Computed values

We ran rev-vdW-DF2 on SiF3CH3* → CH3* + SiF3* on Co/Si-terminated CoSi2(110) (remark: DFT didn't follow the whole path) and found that its C-Si bond length in the transition state (breaking bond) is 1.96 angstrom, its TS imaginary mode frequency with a frozen slab (absolute value) is 108 cm⁻¹, its transition-state net Bader charge of the adsorbate is -0.27 e and its zero-point energy correction to the forward activation energy is -0.03 eV. We ran LAK on r2SCAN geometries on a Zn atom (bonded to 4 O; 2.16 Å from the defect) at an O vacancy (charge +2; the missing O was bonded to 2 Ga and 1 Zn; nearest metals Zn at 2.2 Å, In at 2.5 Å, Ga at 2.7 Å, Ga at 3.0 Å and Zn at 3.2 Å) in a-InGaZnO (In:Ga:Zn = 2:3:1) (remark: such values missed their lab check; a learned potential made the glass) and found that its ⁶⁷Zn quadrupole coupling constant (C_Q) is 26.3 MHz. We ran r2SCAN+rVV10 on an isolated slab with 8 metal-atom layers built from bulk P42/nmc HfO2 in the (112) orientation (3 O replaced with 3 NH per face per 36 Å² surface unit cell, indices based on a 3.6 × 3.6 × 5.2 Å unit cell) (remark: not checked against measurements; the bare film is only metastable; sensitive to the arrangement of H) and found that its change in ionization potential relative to the bare film (from the bulk VBM, averaged over both surfaces) is -0.75 eV. We ran DFT (PBEsol) on randomly placed Zr atoms on Ti sites in orthorhombic titanium disilicide (space group #70) (74% of Ti sites, equivalent to 24.8 per 100 total lattice sites) and found that its electronic density of states at the Fermi energy, N(EF) is 0.36 states/(eV atom). We ran r2SCAN meta-GGA on in-plane migration of the B interstitial along the Σ5 (310)[001] symmetric tilt boundary of CsCl-structure RhAl (remark: not checked against measurements) and found that its Em along [001] is 0.95 eV, its Em along [1-30] is 3.28 eV, its minimum migration barrier over directions, relative to the bulk value is 0.31 eV and its migration barrier in the easiest direction minus the bulk's, plus the segregation energy is -4.24 eV. When Ta on Al's site (2.4 Å into the amorphous Al2O3 from the electrode's outer plane; nearest its centre are Ta at 0.0 Å, O at 1.9 Å and O at 1.9 Å) in a stack of amorphous Al2O3 between TaN(001) electrodes with 4.8 more O per nm² is calculated with PBEsol on r2SCAN geometries (remark: atoms' shifts narrowly missed their lab check; one small model of the interface; the stack has a lower, rebuilt form), the defect-induced O 1s core-level binding energy shift (initial-state approximation, mean of 2 atoms at 1.9 Å from the defect centre) is 0.60 eV, the O 1s ΔBE due to the defect (initial state, single atom, r = 2.0 Å from the defect centre) is 0.40 eV, the N 1s ΔBE due to the defect (initial state, single atom, r = 2.2 Å from the defect centre) is -0.09 eV, the defect-induced chemical shift of the oxygen 1s binding energy (initial state, one atom, 3rd highest value among 3 environments at 2.3 Å from the defect centre) is -0.29 eV, the defect-induced ΔEB(O 1s) (initial state, one atom 2.3 Å from the defect center, 2nd highest of 3 distinct values there) is 0.42 eV and the defect-induced chemical shift of the oxygen 1s binding energy (initial state, one atom, highest value among 3 environments at 2.3 Å from the defect centre) is 0.57 eV. We ran transition-state theory on r2SCAN+rVV10 on the reaction Si-Si + HCl → Si-Cl + H-Si of one molecule with one Si-Si bond in H12Si108 model of a-Si:H with 10% H (at one 2.29 Å bond selected for its low-energy transition state, attacked Si coordinated to 4 Si, leaving Si to 4 Si at 62°, 111° and 138° to that bond) (remark: not checked against measurements; a learned potential made the glass; some cells of the glass have a lower form; the attacked bond doesn't fully break; no tunnelling or back reaction) and found that its log10 of the reaction rate per bond in s⁻¹ at 400 °C, in equilibrium with the gas at 1 bar is 6.7 and its log10 of the reaction rate per bond in s⁻¹ at 900 °C, in equilibrium with the gas at 1 bar is 6.6. When perovskite BaTiO3:La,Sc (2 La_Ba + 2 Sc_Ti per 8 f.u.) (single quasirandom supercell with Cm symmetry at zero stress) is calculated with r2SCAN+rVV10 (remark: not checked against measurements), the average bond length at the La sites is 2.706 angstrom, the shortest La bond length is 2.497 angstrom, the ECN of La is 10.8, the maximum displacement d_max of La from its ideal site is 0.21 angstrom, the average bond length at the Ba sites is 2.860 angstrom and the shortest Ba bond length is 2.774 angstrom. We ran rev-vdW-DF2 on interstitial fluorine just below the scandium-terminated (010) surface of ScSi (axes c < a < b, the most weakly bound atom of an adsorbed layer of 10.3 F atoms/nm² (6 per cell), with the others left on the surface, most stable site 2.15 to 4.3 Å deep) (remark: this method missed its lab check on pure metals) and found that its ΔE vs. F(ads) is 1.13 eV. When the binding of C2O4²⁻ to [Rh(H2O)6]³⁺ in water to give [Rh(C2O4)(H2O)4]⁺ and 2 H2O (ligand, in any protonation state: oxalate) is calculated with PBE0-D3(BJ)/SMD//B3LYP-D4 with no outer waters (remark: the same calculation in ωB97M-V/SMD missed its lab check; the method's mean absolute error on like measurements is 10.0 log units), the log10 of the stability constant at 25 °C is 28.8. We ran HSE06//r2SCAN+rVV10 on bromine-modified β-Si3N4(10-10), obtained from the clean surface by replacing 1.5 N/nm² with 3 Br apiece (1.32 nm^2 surface supercell) (remark: a rebuilt layer, which a real surface needn't reach) and found that its highest occupied energy level in the top half of the slab with respect to vacuum is -6.73 eV and its LUMO energy of the top half of the slab with respect to the vacuum level is -2.71 eV. When a recoiling P atom in cubic indium phosphide (space group #216) (PKA coordinated by 4 In, 144-atom supercell, 0 K, recoil direction [0.17 -1 0.01], 48° from the direction to a bonded neighbor, impact parameter 1.7 Å with the In atom 4.6 Å ahead, single trajectory, PKA energy 15.7 eV) is calculated with r2SCAN molecular dynamics, the potential energy relative to the perfect crystal at 3.42 fs is 0.57 eV, the potential energy relative to the perfect crystal at 5.76 fs is 1.53 eV, the potential energy relative to the perfect crystal at 8.18 fs is 2.81 eV, the potential energy relative to the perfect crystal at 12.06 fs is 4.79 eV, the potential energy relative to the perfect crystal at 17.77 fs is 6.09 eV and the potential energy relative to the perfect crystal at 25.39 fs is 6.15 eV. When the gas-phase dissociative electron attachment e⁻ + SbCl2(OiPr) → SbCl(OiPr)⁻ + Cl is calculated with r2SCAN-D4//ωB97X-D3(BJ) (remark: not checked against measurements), the Eth (thermochemical, 0 K) is 2.16 eV. We ran rev-vdW-DF2 on adsorbed Al(CH3)ClI → adsorbed Al(CH3)Cl + adsorbed I on η2-CuAl(001) with Al/Cu termination, lattice axes labelled so that b < c < a (remark: this method missed its lab check) and found that its activation energy from the adsorbed reactant is 0.42 eV and its Ea,app (from the gas-phase reactant) is -1.72 eV. When a Zn atom (bonded to 4 O; to 5 O without the defect; 2.58 Å from the defect) at an O vacancy with one H 4.0 Å away (charge -1; as H on metal; the missing O was bonded to 2 Ga and 2 Zn; the metals nearest to the vacant site are Ga at 1.3 Å, Zn at 1.8 Å, Zn at 2.0 Å, Zn at 3.1 Å and Ga at 3.6 Å) in a-InGaZnO (In:Ga:Zn = 1:3:6) is calculated with LAK on r2SCAN geometries (remark: such values missed their lab check; a learned potential made the glass; metals trap two of the electrons, and in HSE06 such forms are almost never as stable as charge +1; includes a lasting rearrangement of the glass), the ⁶⁷Zn quadrupole coupling constant (C_Q) is 30.2 MHz. When C on Si's site next to interstitial F in 4H-SiC (space group P63mc) (on the hexagonal site of Si, net spin 1 μB at charge 0 and 0 μB at charge -1, in a metastable form at charge -1) is calculated with HSE06 + one-dimensional multiphonon theory (remark: one charge is never the lowest (negative U); the pair isn't bound at some charges; from an extrapolated curve; other routes probably dominate; such values missed their lab check badly, and real capture can be far faster), the σp (direct multiphonon, 300 K, q = -1) is 2.4e-21 cm², the σp (direct multiphonon, 150 K, q = -1) is 2.6e-22 cm², the σp (direct multiphonon, 450 K, q = -1) is 2.3e-20 cm², the Cp (300 K, direct multiphonon capture, defect charge q = -1 before capture) is 2.2e-14 cm³/s and the thermal activation energy of σp near 300 K, hole capture by the defect in charge state -1 is 0.13 eV. When Li migration by the vacancy mechanism in Mo3Si (space group Pm-3n) (on Mo's site, paired with a vacancy of Mo, rich limits set by the pure elements or spontaneous vacancies, ignoring other compounds) is calculated with RPBE on r2SCAN geometries (remark: the same calculation in r2SCAN missed its lab check; diffusion in real samples may be far faster), the diffusion activation energy at the equilibrium vacancy concentration under Mo-rich conditions is 4.09 eV and the diffusion activation energy at the equilibrium vacancy concentration under Si-rich conditions is 3.68 eV. When amorphous gallium zinc oxide (Ga:Zn = 5:1 in atomic ratio) with interstitial hydrogen (number of atoms: 174, sample index: 7, Fermi level: CBM, reference: ½H2) is calculated with DD-PBE0 (remark: a learned potential made the glass; not checked against measurements), the formation energy E^f[X^q] of the lowest-energy site, q = +1 is 0.38 eV. We ran r2SCAN meta-GGA on the In–H complex (In_Ga–H_i) in β-gallium oxide (space group #12) (charge state +1, at the Ga site coordinated by 6 O at 1.94–2.07 Å) (remark: such values missed their lab check) and found that its initial-state O 1s core-level shift ΔEB with respect to the perfect crystal for the atom at 3.1 Å from the defect centre is 0.64 eV, its initial-state O 1s core-level shift ΔEB with respect to the perfect crystal for the atom at 3.2 Å from the defect centre is 0.63 eV, its initial-state O 1s core-level shift ΔEB with respect to the perfect crystal for the atom at 3.5 Å from the defect centre is 0.44 eV, its initial-state O 1s core-level shift ΔEB with respect to the perfect crystal for the atom at 3.6 Å from the defect centre is 0.27 eV and its initial-state O 1s core-level shift ΔEB with respect to the perfect crystal for the atom at 3.7 Å from the defect centre is 0.45 eV. We ran r2SCAN+rVV10//rev-vdW-DF2 on the reaction AlH(N(CH3)2)* → Al(N(CH3)2)* + H* on Al/Cu-terminated θ-CuAl2(101) (remark: the same calculation in rev-vdW-DF2 missed its lab check) and found that its activation energy from the adsorbed reactant is 0.59 eV. When the reaction Ir(cod)(Cp)* + O* → Ir(cyclo[CCH2CH2CHCHCH2CH2CH])(Cp)* + OH* on Ir(211) precovered with 7.7 O per nm² (1.82 nm² cell, cod: 1,5-cyclooctadiene) is calculated with r2SCAN+rVV10//rev-vdW-DF2 (remark: the same calculation in rev-vdW-DF2 missed its lab check on clean surfaces' barriers), the Ea relative to separately adsorbed reactants is 1.00 eV. We ran HSE06 on r2SCAN geometries on a Ga atom (neighbours O at 1.87, 1.87, 2.07 and 2.12 Å; nearest metal Ga at 2.97 Å; 3.71 Å from the defect) with the most spin in its sphere at an O vacancy holding one H (charge 0; as H on metal; the missing O was bonded to 1 In and 2 Ga; nearest metals Ga at 1.8 Å, Ga at 2.2 Å, In at 2.2 Å, Ga at 2.9 Å and Ga at 3.3 Å) in amorphous In-Ga-O with In:Ga = 1:5 (remark: not checked against measurements; a learned potential made the glass; it may ionize in a larger cell; this method's Ga and In couplings were 30 to 70% too small in two measured radicals; the isotropic part lacks core polarization; this form is never the stable one in HSE06) and found that its isotropic ⁶⁹Ga hyperfine interaction A_iso is 3017 MHz, its ⁶⁹Ga principal HFCC (smallest in magnitude) is 2945 MHz, its principal ⁶⁹Ga hyperfine coupling constant of intermediate magnitude is 2949 MHz and its gallium-69 principal hyperfine parameter A of largest magnitude is 3158 MHz. We ran rev-vdW-DF2//r2SCAN+rVV10 on the ligand transfer F* + SiBr4 → Br* + SiFBr3, which hands Br to a top Hf atom (originally bonded to 6 F) on HfF4(100) surface (1.52 nm^2 surface supercell) (remark: not checked against measurements) and found that its E(most strongly bound state found) − E(separated reactants) is -0.55 eV. We ran PBEsol on HSE06 geometries on the Cl–La complex (Cl_O–La_Zr) in monoclinic zirconia (space group #14) (charge -1, spin 1/2, on the O site with 3 Zr at a mean 2.09 Å, about C1 symmetry, nucleus: Cl with 2 Zr at 2.46 to 2.49 Å, 2 O at 2.60 to 2.67 Å and 1 La at 2.78 Å, part of the defect, 2.49 Å from the atom with the most spin) and found that its spin-up minus spin-down electron count in the atom's Voronoi cell is 0.013 electrons.